First-principles data

PBEsol run on CaEu₂Al₆Ge₆ in P3̄1m, (0001)-plane biaxial strain: -1.5% finished: strain normal to the (0001) plane = 1.073 %
r²SCAN+rVV10 run on Hf₂NbSe₃Te₃ in P3m1, (0001)-plane biaxial strain: -2% finished: strain normal to the (0001) plane = 0.953 %
r²SCAN+D3(BJ) run on Zr₃Se₂Te₄ in P3̄m1, (0001)-plane biaxial strain: -1.5% finished: strain normal to the (0001) plane = 0.757 %
PBEsol run on Fe₃CoSi₄ in R3, (0001)-plane biaxial strain: +3.6% finished: strain normal to the (0001) plane = -2.019 %
r2SCAN run on Ni₃InSnS₂ in R3̄m, (0001)-plane biaxial strain: +0.75% finished: strain normal to the (0001) plane = -0.482 %
HSE06 run on InAl₄P₄Sb in R3m, (0001)-plane biaxial strain: +3% finished: strain normal to the (0001) plane = -1.462 %
r2SCAN run on Hf₄Al₃ in P6/mmm, (0001)-plane biaxial strain: +1.5% finished: strain normal to the (0001) plane = -0.796 %
r2SCAN run on Pb4STe3 in R-3m, +3% biaxial strain in the (0001) plane finished: strain normal to the (0001) plane = -3.157 %
HSE06 run on NaLiZnTe₂ in P3m1, (0001)-plane biaxial strain: -1.5% finished: strain normal to the (0001) plane = 0.886 %
r2SCAN run on Zr₂InN MAX phase, (0001)-plane biaxial strain: +1.6% finished: strain normal to the (0001) plane = -1.268 %
HSE06 run on cadmium cyanamide (CdCN₂) in R3̄m, (0001)-plane biaxial strain: -2.4% finished: strain normal to the (0001) plane = 1.438 %
r2SCAN run on Y3Zn2Ga in P-3m1, +0.8% biaxial strain in the (0001) plane finished: strain normal to the (0001) plane = -0.327 %
r2SCAN run on Sn₂GeSeTe₂ in P3m1, (0001)-plane biaxial strain: -2% finished: strain normal to the (0001) plane = 2.909 %
r2SCAN run on TiIn2AlO6 in R3, +1% biaxial strain in the (0001) plane finished: strain normal to the (0001) plane = -1.043 %
r²SCAN+rVV10 run on W₂TiMoS₈ in P3m1, (0001)-plane biaxial strain: +0.8% finished: strain normal to the (0001) plane = -0.290 %
r2SCAN run on InGaMgO₄ in R3m, (0001)-plane biaxial strain: +0.8% finished: strain normal to the (0001) plane = -0.725 %